Computed values

r2SCAN with HSE06 band edges run on monoclinic ZrO2 [P21/c], P on O's site, on the 4e site with 3 Zr + 1 O neighbours at a mean 2.21 Å (remark: the host's gap may be too narrow; this method missed its lab check) finished: E(3+/+) - E_VBM = 2.89 eV, E_CBM - E(3+/+) = 2.32 eV, E(+/-) - E_VBM = 3.38 eV, E_CBM - E(+/-) = 1.83 eV
HSE06 on r2SCAN+rVV10 geometries run on antipolar orthorhombic (Pbca) Hf0.5Zr0.5O2 with Al on 6.25% of the cation sites, Ge on 3.12% of the cation sites and compensating vacancies on 1.56% of the O sites, stress-free, one quasi-random Zr15Hf14Al2GeO63 cell (remark: not checked against measurements) finished: energy relative to the polar orthorhombic Pca2_1 phase = 23.7 meV per formula unit
optB86b-vdW run on a bilayer of α-In2Se3-type In2S3 (fourfold side down) on α-In2Se3-type In2S3 (fourfold side up) in AcBbA BaAcB stacking, sites lettered from the bottom, anions in capitals (remark: not checked against measurements; a layer's own planes slip at some shifts, so it may keep its form only by symmetry) finished: VBM energy with the top-side vacuum level set to zero = -7.154 eV, E_C − E_vac,top = -6.208 eV
ωB97M-V//r2SCAN+rVV10 run on methylated amorphous SiO₂ as a model for SiOCH, with 2.8 Si–CH₃ nm⁻² and 1.4 OH nm⁻², imidazole adsorbed, cell footprint 1.45 nm² (remark: not checked against measurements; one patch of a glass that a learned potential made; the slab may have a lower form) finished: ΔE_ads for the molecularly adsorbed state (negative = stable) = -1.06 eV
r2SCAN ΔSCF on r2SCAN+rVV10 geometries run on bare CoSi₂(111) slab whose topmost trilayer is Si–Co–Si, Ta atom (bonded to 5 N) of intact adsorbed Ta(NMe2)5, adsorbate coverage of 0.91 per nm² (remark: not checked against measurements; at best metastable, as a reacted form is lower; less sure for a transition metal in a compound) finished: core-level Ta 4f7/2 binding-energy shift (relative to Ta bonded to 5 N in gaseous Ta(NMe2)5, after adding the adsorbate-free surface's work function) = 0.81 eV, initial-state part of the Ta 4f7/2 shift (relative to Ta bonded to 5 N in gaseous Ta(NMe2)5, after adding the adsorbate-free surface's work function) = 2.58 eV, final-state (screening) part of the Ta 4f7/2 shift (relative to Ta bonded to 5 N in gaseous Ta(NMe2)5, after adding the adsorbate-free surface's work function) = -1.77 eV
HISS + transition-state theory with r2SCAN prefactors run on oxygen vacancy (V_O) in amorphous indium gallium oxide with In:Ga = 3:1, 180-atom supercell, sample 3 (remark: a learned potential made the glass; not checked against measurements) finished: common logarithm of the defect's effective diffusion coefficient in cm² s⁻¹, 200 °C, E_F = E_C, trapping at charge 0 included = -15.7, common logarithm of the defect's effective diffusion coefficient in cm² s⁻¹, 300 °C, E_F = E_C, trapping at charge 0 included = -13.1
ωB97M-V/SMD//B3LYP-D4 with no outer waters run on aqueous conversion of [Cu(H3SiO4)2(H2O)4] (octahedral, doublet, ligand bound by 2 O, protonated at O ×6) to [Cu(H3SiO4)2(H2O)3] (square pyramidal, doublet, ligand bound by 2 O, protonated at O ×6), balanced by liquid water; ligand, in any protonation state: silicate (remark: not checked against measurements) finished: standard Gibbs energy difference (products − reactants) at 25 °C = -11.0 kJ mol⁻¹
rev-vdW-DF2//r2SCAN+rVV10 run on N₂O on hydroxylated monoclinic HfO₂(1̄11) with 2.3 terminal and 2.3 bridging OH per nm², not dissociated, surface concentration 0.76E14 cm-2 (remark: not checked against measurements) finished: adsorption energy (negative if bound) = -0.46 eV
DD-PBE0 on r2SCAN+rVV10 geometries run on anatase-phase TiO₂ with 4 Al substituted for Ti and 2 O atoms removed in a cell of 12 formula units, single quasirandom supercell with P1 symmetry at zero stress (remark: not checked against measurements) finished: theoretical bandgap = 5.12 eV
HSE06 on r2SCAN geometries run on non-crystalline In–Ga–Zn oxide with [In]:[Ga]:[Zn] = 5:1:3, In atom (bonded to 6 O; 3.83 Å from the defect) at an O vacancy holding one H (charge -1; as H on metal; the missing O was bonded to 1 Ga and 2 Zn; nearest metals Zn at 2.0 Å, Zn at 2.0 Å, Ga at 2.1 Å, In at 2.6 Å and Ga at 3.3 Å) (remark: such values missed their lab check, which had only other elements; a learned potential made the glass; metals trap two of the electrons, and in HSE06 such forms are almost never as stable as charge +1) finished: ¹¹⁵In nuclear quadrupole coupling constant (C_Q) = 133 MHz
ωB97X-D3(BJ) run on gaseous Ti(NMe2)⁺, triplet, cation of: (dimethylamido)titanium finished: Ti–N distance = 1.827 Å
r2SCAN+rVV10//rev-vdW-DF2 run on reaction NH₂* + O* → NH* + OH* on the Mo(321) surface (remark: the same calculation in rev-vdW-DF2 missed its lab check) finished: E_TS − E_IS, with the reactants adsorbed separately as the initial state = 1.16 eV